Relaxed structures from a DFT study of Cl on C's site at the C core of the basal 90° Shockley partial in SiC (P63mc)

They can include metastable forms and reference structures, such as a clean host or a free molecule. Learned potentials proposed many of the starting structures, and made any amorphous part.

The defect in the dipole's cell (C447ClSi448, charge +2, net moment 1 μB), relaxed in r2SCAN:
896
Lattice="19.5527 -20.1928 -1.5565 17.7566 20.1928 1.5522 0 0 12.3107" pbc="T T T"
Si 8.995 -2.383 -0.172
C 8.897 -5.497 -0.055
Si 5.387 -4.853 -0.055
C 5.461 -2.943 -0.058
C 17.571 -17.965 -0.023
Si 19.354 -17.336 -0.021
C 19.449 -15.447 -0.019
Si 15.933 -14.794 -0.017
Si 21.232 -14.815 -0.021
C 15.969 -12.905 -0.015
C 21.28 -12.918 -0.019
Si 14.204 -12.277 -0.013
Si 19.507 -12.283 -0.016
Si 24.851 -12.303 -0.022
C 14.206 -10.404 -0.011
C 19.521 -10.394 -0.013
C 24.865 -10.397 -0.016
Si 12.433 -9.796 -0.013
Si 17.743 -9.764 -0.011
Si 23.083 -9.751 -0.014
Si 28.432 -9.76 -0.016
C 12.418 -7.923 -0.016
C 17.724 -7.873 -0.007
C 23.077 -7.844 -0.009
C 28.441 -7.833 -0.01
Si 8.89 -7.358 -0.03
Si 14.179 -7.288 -0.008
Si 19.493 -7.239 -0.008
Si 24.858 -7.196 -0.009
Si 30.233 -7.206 -0.019
C 14.14 -5.41 -0.003
C 19.441 -5.35 -0.004
C 24.83 -5.286 -0.003
C 30.259 -5.29 -0.024
Si 10.663 -4.894 -0.009
Si 15.886 -4.751 -0.001
Si 21.206 -4.705 -0.007
Si 32.077 -4.69 -0.016
Si 26.619 -4.617 0.03
C 10.662 -3.06 0.011
C 15.788 -2.859 0.007
C 21.091 -2.81 -0.008
C 32.16 -2.784 -0.023
Si 14.01 -2.258 0.011
Si 3.747 -2.248 -0.022
Si 19.274 -2.197 0
Si 24.643 -2.115 0.013
Si 30.37 -2.108 -0.033
C 13.81 -0.369 0.03
C 3.922 -0.337 -0.01
C 19.062 -0.312 0.003
C 35.998 -0.304 -0.016
C 26.564 -2.684 0.09
Si 12.029 0.227 0.072
Si 27.167 0.538 0.37
Si 9.495 0.205 1.262
C 8.109 -2.997 1.411
Si 25.078 0.536 1.405
C 8.946 2.071 1.431
C 20.22 -17.977 1.522
Si 22.016 -17.348 1.525
C 22.112 -15.461 1.52
C 16.802 -15.432 1.52
Si 18.576 -14.803 1.519
Si 23.908 -14.836 1.515
C 13.325 -12.883 1.526
C 18.621 -12.91 1.522
C 23.95 -12.934 1.517
Si 16.853 -12.28 1.523
Si 22.173 -12.287 1.521
C 11.55 -10.411 1.528
C 16.861 -10.398 1.526
C 22.19 -10.392 1.524
C 27.539 -10.41 1.522
Si 9.776 -9.811 1.526
Si 15.086 -9.778 1.528
Si 20.407 -9.758 1.527
Si 25.76 -9.751 1.523
C 9.769 -7.942 1.515
C 15.067 -7.895 1.53
C 20.393 -7.861 1.531
C 25.762 -7.832 1.529
Si 11.542 -7.339 1.528
Si 16.829 -7.257 1.532
Si 22.169 -7.223 1.53
Si 27.548 -7.187 1.533
C 11.526 -5.479 1.533
C 6.265 -5.423 1.511
C 16.779 -5.372 1.537
C 22.121 -5.33 1.533
C 27.557 -5.268 1.545
Si 8.071 -4.894 1.477
Si 13.262 -4.797 1.537
Si 18.534 -4.726 1.536
Si 23.894 -4.674 1.534
Si 29.382 -4.656 1.53
C 2.886 -2.859 1.528
C 13.195 -2.906 1.55
C 18.42 -2.833 1.539
C 23.778 -2.781 1.537
C 29.453 -2.76 1.529
Si 6.348 -2.705 1.49
Si 11.436 -2.329 1.542
Si 16.622 -2.218 1.549
Si 21.943 -2.173 1.536
Si 33.109 -2.174 1.521
Cl 6.65 -0.415 1.493
C 1.326 -0.314 1.538
C 21.695 -0.291 1.534
C 33.353 -0.281 1.494
Si 3.104 0.324 1.542
Si 19.899 0.329 1.545
Si 35.146 0.338 1.514
Si 29.92 0.394 1.52
C 3.331 2.2 1.534
C 19.726 2.222 1.546
Si 5.139 2.822 1.526
Si 10.758 2.754 1.529
Si 21.47 2.866 1.542
Si 31.851 2.894 1.538
C 5.239 4.703 1.528
C 10.682 4.652 1.537
C 16.068 4.712 1.546
C 21.396 4.752 1.546
C 31.918 4.78 1.539
Si 7.053 5.31 1.511
Si 12.471 5.314 1.544
Si 17.84 5.356 1.545
Si 28.423 5.458 1.546
C 7.074 7.226 1.528
C 12.441 7.223 1.543
C 17.797 7.252 1.544
C 23.118 7.286 1.548
C 28.424 7.323 1.542
Si 10.654 7.854 1.539
Si 16.013 7.869 1.544
Si 21.341 7.888 1.545
Si 26.65 7.914 1.548
C 10.656 9.77 1.541
C 16.006 9.765 1.543
C 21.329 9.77 1.542
C 26.644 9.779 1.54
Si 14.228 10.401 1.543
Si 19.555 10.393 1.541
Si 24.869 10.382 1.541
C 14.25 12.308 1.544
C 19.568 12.287 1.54
C 24.868 12.259 1.535
Si 16.036 12.928 1.542
Si 21.34 12.888 1.535
C 16.093 14.824 1.543
C 21.377 14.778 1.533
Si 17.883 15.448 1.54
C 17.999 17.348 1.543
Si 16.243 17.994 1.542
Si 27.659 -2.093 1.605
C 11.238 -0.433 1.597
C 16.4 -0.332 1.567
Si 14.584 0.282 1.595
C 14.384 2.175 1.56
C 30.079 2.288 1.555
C 24.909 2.388 1.552
Si 16.159 2.821 1.552
Si 26.659 2.992 1.601
C 26.663 4.848 1.573
Si 23.147 5.405 1.552
C 28.153 -0.24 1.735
C 8.852 -0.576 2.8
C 8.898 -5.482 3.037
Si 8.918 -2.402 2.987
Si 24.684 -2.118 3.045
C 24.411 -0.236 3.002
C 30.815 -0.25 3.01
Si 32.554 0.361 3.045
Si 7.96 2.727 2.994
C 7.951 4.638 3.032
C 17.566 -17.963 3.056
Si 19.35 -17.334 3.058
C 19.446 -15.445 3.058
Si 15.943 -14.78 3.061
Si 21.229 -14.812 3.057
C 15.975 -12.897 3.063
C 21.279 -12.916 3.059
Si 14.207 -12.279 3.067
Si 19.506 -12.282 3.061
Si 24.853 -12.303 3.055
C 14.208 -10.406 3.068
C 19.52 -10.394 3.065
C 24.866 -10.397 3.061
Si 12.435 -9.801 3.067
Si 17.741 -9.765 3.067
Si 23.083 -9.751 3.064
Si 28.432 -9.758 3.064
C 12.424 -7.932 3.066
C 17.722 -7.874 3.071
C 23.077 -7.843 3.068
C 28.441 -7.832 3.073
Si 8.893 -7.351 3.053
Si 14.181 -7.289 3.069
Si 19.491 -7.24 3.07
Si 24.859 -7.197 3.068
Si 30.233 -7.206 3.074
C 14.142 -5.411 3.074
C 19.439 -5.351 3.074
C 24.833 -5.289 3.069
C 30.261 -5.29 3.081
Si 10.66 -4.867 3.065
Si 5.4 -4.845 3.082
Si 15.885 -4.749 3.078
Si 21.203 -4.706 3.072
Si 32.084 -4.698 3.07
Si 26.622 -4.62 3.075
C 10.646 -2.997 3.077
C 5.497 -2.929 3.074
C 15.783 -2.855 3.087
C 21.084 -2.815 3.073
C 32.179 -2.803 3.072
C 26.572 -2.688 3.077
Si 13.998 -2.253 3.1
Si 3.771 -2.248 3.069
Si 19.27 -2.198 3.079
Si 30.407 -2.112 3.066
C 3.969 -0.338 3.085
C 19.051 -0.314 3.078
C 35.99 -0.301 3.065
Si 0.479 0.327 3.08
Si 17.255 0.311 3.094
Si 22.556 0.361 3.052
C 11.661 2.111 3.102
C 6.053 2.16 3.055
C 17.072 2.204 3.089
C 22.354 2.249 3.084
C 32.705 2.255 3.07
C 27.523 2.378 3.147
Si 13.46 2.78 3.099
Si 18.828 2.844 3.083
Si 24.07 2.931 3.102
Si 34.475 2.873 3.068
Si 29.272 2.999 3.09
C 13.376 4.678 3.086
C 18.741 4.732 3.083
C 24.029 4.804 3.101
C 29.297 4.851 3.08
Si 9.763 5.282 3.072
Si 15.159 5.335 3.086
Si 20.501 5.375 3.084
Si 25.781 5.445 3.107
Si 31.066 5.436 3.078
C 9.756 7.205 3.078
C 15.121 7.238 3.083
C 20.463 7.266 3.083
C 25.769 7.314 3.091
Si 7.978 7.866 3.07
Si 13.333 7.86 3.083
Si 18.682 7.878 3.082
Si 23.994 7.904 3.086
Si 29.309 7.916 3.082
C 13.331 9.766 3.082
C 18.671 9.767 3.081
C 23.984 9.775 3.08
Si 11.552 10.419 3.081
Si 16.897 10.398 3.081
Si 22.212 10.39 3.08
C 11.567 12.342 3.083
C 16.918 12.299 3.081
C 22.22 12.281 3.076
Si 13.364 12.95 3.081
Si 18.695 12.915 3.079
Si 23.995 12.866 3.072
C 18.751 14.811 3.079
C 13.41 14.85 3.081
Si 20.529 15.424 3.076
Si 15.216 15.466 3.081
C 15.324 17.365 3.08
Si 18.893 17.98 3.083
C 13.716 -0.371 3.159
Si 11.847 0.211 3.215
Si 5.646 0.385 3.345
Si 27.871 0.565 3.44
Si 8.46 0.233 4.4
C 8.083 -3.011 4.531
Si 29.963 0.54 4.468
C 8.806 2.095 4.534
C 20.219 -17.975 4.592
Si 22.017 -17.345 4.599
C 22.111 -15.457 4.592
C 16.799 -15.433 4.599
Si 18.574 -14.803 4.598
Si 23.907 -14.83 4.593
C 13.322 -12.89 4.605
C 18.62 -12.91 4.6
C 23.949 -12.93 4.593
Si 16.853 -12.279 4.603
Si 22.172 -12.285 4.597
C 11.551 -10.412 4.606
C 16.86 -10.397 4.607
C 22.19 -10.39 4.602
C 27.538 -10.409 4.599
Si 9.776 -9.814 4.602
Si 15.086 -9.777 4.607
Si 20.407 -9.756 4.604
Si 25.76 -9.749 4.601
C 9.771 -7.948 4.591
C 15.066 -7.893 4.61
C 20.394 -7.858 4.608
C 25.761 -7.829 4.607
Si 11.541 -7.338 4.601
Si 16.828 -7.257 4.611
Si 22.171 -7.22 4.607
Si 27.544 -7.177 4.612
C 6.267 -5.459 4.599
C 11.525 -5.476 4.603
C 16.778 -5.372 4.616
C 22.128 -5.324 4.61
C 27.534 -5.244 4.624
Si 8.038 -4.878 4.577
Si 13.265 -4.806 4.617
Si 18.533 -4.726 4.615
Si 23.905 -4.667 4.607
Si 29.337 -4.605 4.606
C 2.892 -2.859 4.606
C 13.203 -2.924 4.633
C 18.419 -2.833 4.619
C 23.812 -2.765 4.6
C 29.335 -2.632 4.601
Si 6.408 -2.301 4.606
Si 16.623 -2.218 4.627
Si 21.954 -2.171 4.605
Si 33.12 -2.175 4.602
C 1.348 -0.316 4.624
C 16.415 -0.332 4.634
C 21.696 -0.291 4.582
C 33.353 -0.282 4.599
Si 19.897 0.329 4.606
Si 35.144 0.34 4.607
Si 25.118 0.388 4.601
C 3.357 2.196 4.621
C 14.4 2.178 4.634
C 19.721 2.222 4.621
C 24.956 2.287 4.633
C 30.136 2.391 4.618
Si 10.703 2.695 4.618
Si 5.18 2.826 4.643
Si 16.167 2.825 4.628
Si 21.463 2.866 4.62
Si 31.884 2.937 4.612
C 10.658 4.621 4.618
C 5.25 4.705 4.611
C 16.072 4.714 4.624
C 21.393 4.754 4.622
C 26.661 4.835 4.648
C 31.937 4.809 4.614
Si 7.065 5.305 4.593
Si 12.458 5.299 4.622
Si 17.842 5.357 4.622
Si 23.14 5.418 4.628
Si 28.423 5.447 4.63
C 7.078 7.224 4.605
C 12.436 7.216 4.62
C 17.799 7.253 4.621
C 23.114 7.294 4.624
C 28.425 7.316 4.623
Si 10.654 7.857 4.617
Si 16.014 7.87 4.621
Si 21.339 7.891 4.621
Si 26.651 7.913 4.627
C 10.657 9.772 4.618
C 16.006 9.766 4.62
C 21.328 9.773 4.618
C 26.644 9.777 4.618
Si 14.228 10.404 4.62
Si 19.555 10.395 4.619
Si 24.87 10.383 4.617
C 14.25 12.311 4.62
C 19.571 12.29 4.618
C 24.871 12.263 4.611
Si 16.037 12.929 4.62
Si 21.343 12.892 4.618
C 16.093 14.825 4.619
C 21.386 14.784 4.616
Si 17.884 15.45 4.619
C 18 17.351 4.621
Si 16.241 17.994 4.621
Si 11.443 -2.382 4.657
Si 27.378 -2.064 4.672
C 6.64 -0.389 4.651
Si 3.143 0.31 4.666
Si 14.611 0.285 4.657
Si 26.666 2.973 4.675
C 26.893 -0.232 4.798
C 11.042 -0.552 4.884
C 9.503 -0.56 5.643
Si 8.996 -2.393 6.02
C 17.568 -17.964 6.129
Si 19.351 -17.334 6.13
C 19.447 -15.445 6.134
Si 15.933 -14.794 6.138
Si 21.229 -14.811 6.132
C 15.969 -12.905 6.141
C 21.279 -12.915 6.136
Si 14.205 -12.277 6.143
Si 19.506 -12.282 6.139
Si 24.85 -12.298 6.132
C 14.207 -10.404 6.145
C 19.52 -10.393 6.142
C 24.865 -10.393 6.139
Si 12.433 -9.797 6.146
Si 17.742 -9.764 6.145
Si 28.432 -9.758 6.139
Si 23.082 -9.749 6.141
C 12.418 -7.924 6.147
C 17.723 -7.872 6.148
C 23.077 -7.842 6.146
C 28.441 -7.832 6.145
Si 8.89 -7.362 6.128
Si 19.492 -7.239 6.148
Si 24.858 -7.195 6.146
Si 30.233 -7.206 6.137
C 8.899 -5.51 6.106
C 30.259 -5.29 6.132
Si 5.411 -4.814 6.133
Si 21.206 -4.704 6.149
Si 32.077 -4.69 6.139
C 5.499 -2.916 6.121
C 21.091 -2.81 6.147
C 32.159 -2.785 6.132
Si 30.369 -2.108 6.122
C 24.234 -0.26 6.105
C 36.001 -0.303 6.136
C 30.635 -0.216 6.074
Si 22.491 0.352 6.132
Si 32.484 0.371 6.116
C 32.691 2.256 6.148
Si 7.962 2.74 6.111
Si 34.469 2.871 6.148
C 7.957 4.651 6.133
Si 7.978 7.869 6.148
Si 14.179 -7.288 6.151
C 14.14 -5.41 6.159
C 19.441 -5.35 6.151
C 24.83 -5.285 6.152
Si 10.66 -4.9 6.152
Si 15.885 -4.75 6.158
Si 26.619 -4.617 6.185
C 10.668 -3.069 6.172
C 15.786 -2.858 6.167
C 26.564 -2.684 6.246
Si 14.007 -2.256 6.176
Si 3.79 -2.237 6.151
Si 19.274 -2.197 6.155
Si 24.643 -2.115 6.168
C 13.799 -0.368 6.2
C 4.061 -0.341 6.199
C 19.062 -0.311 6.158
Si 0.478 0.328 6.152
Si 17.251 0.311 6.175
C 6.097 2.148 6.172
C 11.694 2.118 6.16
C 17.07 2.204 6.169
C 22.345 2.248 6.154
C 27.512 2.355 6.226
Si 13.474 2.795 6.165
Si 18.828 2.842 6.163
Si 24.064 2.935 6.155
Si 29.264 2.947 6.173
C 13.383 4.688 6.162
C 18.741 4.731 6.162
C 24.027 4.805 6.159
C 29.291 4.82 6.166
Si 9.764 5.29 6.152
Si 15.164 5.339 6.161
Si 20.501 5.374 6.162
Si 25.781 5.443 6.181
Si 31.059 5.424 6.156
C 9.758 7.212 6.155
C 15.123 7.24 6.16
C 20.463 7.265 6.161
C 25.769 7.312 6.168
Si 13.335 7.861 6.158
Si 18.683 7.878 6.16
Si 23.994 7.903 6.163
Si 29.31 7.917 6.16
C 13.333 9.765 6.158
C 18.672 9.768 6.158
C 23.984 9.774 6.157
Si 11.555 10.415 6.158
Si 16.897 10.398 6.159
Si 22.211 10.389 6.158
C 11.573 12.331 6.161
C 16.918 12.299 6.158
C 22.219 12.274 6.154
Si 13.366 12.947 6.161
Si 18.696 12.917 6.158
Si 23.995 12.858 6.155
C 13.415 14.847 6.163
C 18.752 14.812 6.156
Si 20.532 15.429 6.16
Si 15.219 15.465 6.159
C 15.33 17.364 6.16
Si 18.902 17.978 6.163
Si 12.011 0.225 6.259
Si 5.944 0.255 6.271
Si 27.167 0.538 6.525
Si 9.441 0.208 7.421
C 8.075 -3.035 7.542
Si 8.037 -4.886 7.624
C 33.349 -0.281 7.646
Si 25.078 0.536 7.56
C 8.97 2.097 7.59
C 20.214 -17.976 7.668
Si 22.011 -17.344 7.661
C 22.109 -15.456 7.669
C 16.801 -15.432 7.676
Si 18.575 -14.803 7.674
Si 23.904 -14.828 7.66
C 13.325 -12.883 7.682
C 18.621 -12.91 7.677
C 23.948 -12.928 7.67
Si 16.853 -12.28 7.679
Si 22.172 -12.284 7.675
C 11.55 -10.413 7.685
C 16.861 -10.398 7.682
C 22.189 -10.39 7.68
C 27.538 -10.408 7.678
Si 9.776 -9.812 7.682
Si 15.086 -9.778 7.684
Si 20.407 -9.757 7.682
Si 25.76 -9.75 7.679
C 9.769 -7.944 7.674
C 15.068 -7.895 7.687
C 20.393 -7.86 7.686
C 25.762 -7.831 7.684
Si 11.538 -7.333 7.69
Si 16.829 -7.257 7.688
Si 22.168 -7.222 7.685
Si 27.548 -7.186 7.689
C 6.259 -5.455 7.667
C 11.518 -5.47 7.699
C 16.779 -5.372 7.694
C 22.121 -5.329 7.688
C 27.557 -5.268 7.701
Si 13.254 -4.792 7.697
Si 18.534 -4.725 7.692
Si 23.894 -4.674 7.689
Si 29.382 -4.656 7.685
C 2.885 -2.869 7.677
C 13.18 -2.9 7.714
C 18.421 -2.832 7.696
C 23.778 -2.781 7.692
C 29.453 -2.759 7.685
Si 6.381 -2.362 7.673
Si 11.416 -2.315 7.707
Si 16.623 -2.217 7.707
Si 21.943 -2.173 7.691
Si 33.108 -2.174 7.674
C 1.333 -0.314 7.683
C 16.402 -0.331 7.724
C 21.696 -0.291 7.688
Si 3.132 0.311 7.69
Si 19.9 0.33 7.7
Si 35.141 0.338 7.664
Si 29.92 0.394 7.676
C 3.341 2.201 7.685
C 14.387 2.178 7.717
C 19.726 2.222 7.701
C 30.079 2.288 7.71
C 24.909 2.388 7.707
Si 5.166 2.815 7.682
Si 10.762 2.763 7.686
Si 16.16 2.823 7.708
Si 21.47 2.867 7.697
Si 31.851 2.894 7.693
C 5.241 4.707 7.681
C 10.689 4.661 7.693
C 16.069 4.714 7.702
C 21.396 4.752 7.701
C 26.663 4.848 7.728
C 31.917 4.779 7.694
Si 7.053 5.32 7.666
Si 12.474 5.319 7.7
Si 17.84 5.356 7.7
Si 23.147 5.405 7.707
Si 28.424 5.457 7.702
C 7.074 7.234 7.683
C 12.443 7.227 7.698
C 17.798 7.253 7.699
C 23.118 7.286 7.702
C 28.425 7.322 7.698
Si 10.656 7.857 7.695
Si 16.013 7.87 7.699
Si 21.342 7.887 7.699
Si 26.651 7.913 7.704
C 10.657 9.772 7.697
C 16.006 9.765 7.698
C 21.329 9.768 7.696
C 26.645 9.777 7.696
Si 14.228 10.402 7.698
Si 19.557 10.395 7.697
Si 24.869 10.379 7.696
C 14.25 12.308 7.699
C 19.573 12.29 7.695
C 24.869 12.252 7.69
Si 16.037 12.928 7.698
Si 21.346 12.896 7.694
C 16.093 14.824 7.697
C 21.392 14.786 7.69
Si 17.884 15.448 7.697
C 18 17.347 7.696
Si 16.246 17.994 7.696
Si 27.659 -2.093 7.761
C 11.183 -0.423 7.792
Si 14.586 0.285 7.753
Si 26.66 2.992 7.756
C 6.763 -0.523 7.888
C 28.152 -0.24 7.891
C 8.284 -0.53 8.657
Si 8.818 -2.362 9.079
Si 7.941 2.731 9.129
C 17.566 -17.964 9.211
Si 19.349 -17.335 9.209
C 19.446 -15.446 9.212
Si 15.944 -14.781 9.216
Si 21.229 -14.812 9.209
C 15.976 -12.897 9.219
C 21.279 -12.916 9.214
Si 14.207 -12.279 9.222
Si 19.506 -12.283 9.217
Si 24.852 -12.304 9.21
C 14.208 -10.406 9.223
C 19.52 -10.394 9.221
C 24.866 -10.397 9.217
Si 12.435 -9.799 9.223
Si 17.742 -9.766 9.222
Si 23.083 -9.751 9.219
Si 28.432 -9.759 9.22
C 12.423 -7.93 9.222
C 17.723 -7.874 9.226
C 23.077 -7.844 9.223
C 28.441 -7.832 9.228
Si 8.888 -7.346 9.206
Si 14.18 -7.288 9.225
Si 19.492 -7.24 9.226
Si 24.859 -7.197 9.223
Si 30.233 -7.206 9.229
C 8.883 -5.48 9.188
C 14.141 -5.409 9.229
C 19.44 -5.352 9.23
C 24.833 -5.289 9.225
C 30.261 -5.29 9.237
Si 5.404 -4.824 9.208
Si 10.628 -4.838 9.216
Si 15.884 -4.748 9.233
Si 21.204 -4.706 9.228
Si 32.084 -4.698 9.225
Si 26.622 -4.62 9.23
C 5.487 -2.939 9.212
C 10.579 -2.941 9.232
C 15.78 -2.854 9.243
C 21.086 -2.815 9.229
C 32.179 -2.803 9.227
C 26.572 -2.688 9.233
Si 3.771 -2.249 9.212
Si 19.273 -2.198 9.234
Si 24.684 -2.118 9.2
Si 30.407 -2.112 9.221
C 3.952 -0.345 9.229
C 19.054 -0.314 9.233
C 35.979 -0.302 9.211
C 24.411 -0.236 9.157
C 30.815 -0.25 9.165
Si 0.464 0.327 9.215
Si 5.745 0.256 9.23
Si 17.26 0.313 9.248
Si 22.556 0.361 9.207
Si 32.554 0.361 9.2
C 6.053 2.142 9.201
C 17.074 2.206 9.244
C 22.354 2.249 9.239
C 32.704 2.255 9.225
Si 18.829 2.845 9.239
Si 34.474 2.873 9.222
Si 29.272 2.998 9.245
C 7.949 4.644 9.185
C 13.378 4.682 9.242
C 18.742 4.733 9.239
C 29.297 4.851 9.236
Si 9.76 5.284 9.225
Si 15.161 5.337 9.242
Si 20.501 5.375 9.239
Si 31.066 5.435 9.234
C 9.756 7.208 9.232
C 15.122 7.239 9.239
C 20.463 7.265 9.238
C 25.769 7.313 9.247
Si 7.978 7.869 9.225
Si 13.334 7.861 9.239
Si 18.683 7.878 9.237
Si 23.994 7.902 9.241
Si 29.31 7.915 9.238
C 13.331 9.767 9.238
C 18.672 9.767 9.235
C 23.983 9.772 9.235
Si 11.552 10.419 9.237
Si 16.897 10.398 9.236
Si 22.211 10.388 9.235
C 11.567 12.342 9.239
C 16.918 12.298 9.236
C 22.218 12.273 9.232
Si 13.364 12.95 9.236
Si 18.696 12.915 9.234
Si 23.991 12.863 9.227
C 18.751 14.809 9.233
C 13.409 14.85 9.236
Si 20.532 15.425 9.229
Si 15.215 15.465 9.235
C 15.322 17.365 9.232
Si 18.9 17.979 9.233
Si 13.995 -2.249 9.255
C 13.717 -0.366 9.314
C 11.667 2.12 9.258
C 27.523 2.377 9.302
Si 13.463 2.785 9.256
Si 24.07 2.931 9.257
C 24.029 4.804 9.257
Si 25.781 5.445 9.262
Si 11.847 0.223 9.371
Si 27.871 0.564 9.596
Si 8.336 0.224 10.471
Si 29.964 0.54 10.624
C 20.217 -17.977 10.747
Si 22.01 -17.345 10.743
C 22.11 -15.459 10.747
Si 23.905 -14.833 10.743
C 23.949 -12.933 10.749
C 9.769 -7.943 10.745
C 6.26 -5.465 10.741
C 11.516 -5.461 10.747
Si 8.025 -4.87 10.718
C 8.052 -2.996 10.675
Si 6.366 -2.307 10.734
C 21.696 -0.291 10.738
Si 3.076 0.313 10.739
C 8.783 2.078 10.666
Si 5.159 2.839 10.725
Si 7.06 5.303 10.741
C 16.8 -15.434 10.755
Si 18.575 -14.805 10.754
C 13.321 -12.89 10.761
C 18.621 -12.912 10.756
Si 16.854 -12.28 10.759
Si 22.172 -12.287 10.753
C 11.55 -10.412 10.761
C 16.861 -10.398 10.762
C 22.19 -10.391 10.757
C 27.537 -10.411 10.755
Si 9.776 -9.811 10.757
Si 15.086 -9.777 10.762
Si 20.408 -9.757 10.76
Si 25.76 -9.75 10.757
C 15.067 -7.893 10.764
C 20.395 -7.859 10.764
C 25.761 -7.83 10.762
Si 11.537 -7.329 10.751
Si 16.829 -7.257 10.765
Si 22.171 -7.22 10.763
Si 27.544 -7.177 10.767
C 16.779 -5.372 10.77
C 22.128 -5.324 10.765
C 27.534 -5.244 10.78
Si 13.26 -4.802 10.767
Si 18.534 -4.726 10.769
Si 23.905 -4.667 10.763
Si 29.337 -4.605 10.762
C 2.875 -2.867 10.752
C 13.19 -2.92 10.781
C 18.421 -2.833 10.773
C 23.812 -2.765 10.755
C 29.336 -2.631 10.757
Si 11.427 -2.367 10.798
Si 16.626 -2.217 10.779
Si 21.954 -2.171 10.761
Si 33.12 -2.175 10.757
Si 27.378 -2.064 10.828
C 6.549 -0.399 10.786
C 1.305 -0.317 10.759
C 16.421 -0.331 10.786
C 33.353 -0.283 10.755
Si 14.621 0.288 10.805
Si 19.898 0.329 10.762
Si 35.143 0.338 10.76
Si 25.117 0.388 10.756
C 3.337 2.199 10.758
C 14.403 2.18 10.789
C 19.721 2.222 10.776
C 24.956 2.286 10.789
C 30.137 2.39 10.774
Si 10.693 2.688 10.766
Si 16.169 2.827 10.783
Si 21.464 2.866 10.775
Si 31.885 2.937 10.768
Si 26.666 2.973 10.83
C 10.651 4.617 10.772
C 5.24 4.713 10.753
C 16.073 4.715 10.779
C 21.393 4.754 10.778
C 26.661 4.835 10.804
C 31.937 4.808 10.77
Si 12.455 5.297 10.777
Si 17.843 5.358 10.778
Si 23.14 5.417 10.783
Si 28.423 5.446 10.785
C 7.077 7.223 10.761
C 12.434 7.214 10.775
C 17.799 7.253 10.776
C 23.114 7.294 10.78
C 28.425 7.315 10.779
Si 10.652 7.855 10.772
Si 16.014 7.87 10.776
Si 21.339 7.89 10.777
Si 26.651 7.912 10.783
C 10.656 9.771 10.774
C 16.006 9.766 10.775
C 21.327 9.77 10.774
C 26.644 9.775 10.774
Si 14.228 10.404 10.775
Si 19.555 10.395 10.774
Si 24.87 10.381 10.772
C 14.249 12.311 10.775
C 19.57 12.288 10.773
C 24.87 12.255 10.765
Si 16.036 12.928 10.774
Si 21.343 12.893 10.769
C 16.091 14.824 10.773
C 21.386 14.78 10.767
Si 17.881 15.448 10.77
C 17.994 17.348 10.769
Si 16.238 17.994 10.771
C 11.026 -0.538 11.015
C 26.892 -0.232 10.954
C 9.473 -0.552 11.713
Si 5.597 0.393 12.072
C 30.637 -0.217 12.23
Si 7.947 2.717 12.244
C 24.234 -0.26 12.26
Si 0.471 0.327 12.304
Si 17.252 0.311 12.329
Si 22.491 0.352 12.287
Si 32.487 0.371 12.273
C 11.689 2.116 12.31
C 6.034 2.172 12.294
C 17.071 2.204 12.325
C 22.345 2.248 12.31
C 32.693 2.256 12.305
Si 13.473 2.796 12.318
Si 18.829 2.842 12.319
Si 24.064 2.935 12.311
Si 29.264 2.947 12.328
Si 34.471 2.869 12.305
C 7.945 4.632 12.285
C 13.381 4.686 12.316
C 18.741 4.731 12.317
C 24.027 4.805 12.315
C 29.291 4.82 12.322
Si 9.757 5.28 12.304
Si 15.163 5.339 12.316
Si 20.502 5.374 12.318
Si 25.781 5.443 12.336
Si 31.059 5.424 12.312
C 9.754 7.205 12.31
C 15.123 7.24 12.315
C 20.463 7.265 12.317
C 25.768 7.312 12.323
Si 7.976 7.866 12.303
Si 13.334 7.859 12.313
Si 18.683 7.877 12.316
Si 23.994 7.903 12.319
Si 29.309 7.917 12.315
C 13.332 9.763 12.313
C 18.671 9.766 12.314
C 23.984 9.774 12.313
Si 11.554 10.414 12.314
Si 16.896 10.397 12.314
Si 22.21 10.387 12.312
C 11.573 12.33 12.316
C 16.916 12.298 12.313
C 22.217 12.272 12.309
Si 13.366 12.947 12.316
Si 18.694 12.914 12.311
Si 23.993 12.855 12.301
C 13.415 14.847 12.318
C 18.746 14.809 12.31
Si 20.524 15.423 12.301
Si 15.218 15.464 12.314
C 15.33 17.364 12.314
Si 18.887 17.976 12.308
C 27.512 2.355 12.381
